Simulation summary

DFT-PBEsol predicts that Be/Ge co-substituted wurtzite GaN with cation-site fractions of 4.17% Be and 4.17% Ge (stress-free, Ga44Be2Ge2N48 SQS supercell, one configuration) (remark: not checked against measurements) has a clamped static relative permittivity perpendicular to the c axis of 10.18 and an ε∥(0) for E ∥ c at fixed strain of 11.27.
DFT (r2SCAN) predicts that wurtzite Al0.67Sc0.33N carrying Hf on the cation sublattice at 8.33% site occupancy and C on the anion sublattice at 8.33% site occupancy (stress-free, Al28Sc16Hf4C4N44 SQS supercell, one configuration) has a clamped static relative permittivity perpendicular to the c axis of 10.30 and an ε∥(0) for E ∥ c at fixed strain of 16.39.
hybrid DFT (HSE06) gives In/Gd co-substituted wurtzite AlN with cation-site fractions of 8.33% In and 8.33% Gd (stress-free, Al40In4Gd4N48 SQS supercell, one configuration) a clamped static relative permittivity perpendicular to the c axis of 8.79 and an ε∥(0) for E ∥ c at fixed strain of 10.42.